Simulation summary

Compound	System	Functional	Remark	Result
IrCp(CO)2 adsorbed on Al/Ir-terminated IrAl(110)	-	r2SCAN+rVV10//rev-vdW-DF2	the same calculation in rev-vdW-DF2 missed its lab check	adsorption energy (negative if bound) -3.29 eV; formation energy (against Ir(s), CH4(g), H2O(g) and H2(g)) 8.33 eV
interstitial F at the Σ9 (221)[1-10] symmetric tilt grain boundary in fluorite CoSi2	solute concentration at the boundary of 1 atom/1.27 nm²	PBEsol	not checked against measurements	segregation energy from an interstitial site in bulk CoSi2 (negative if bound) (most stable site) -1.71 eV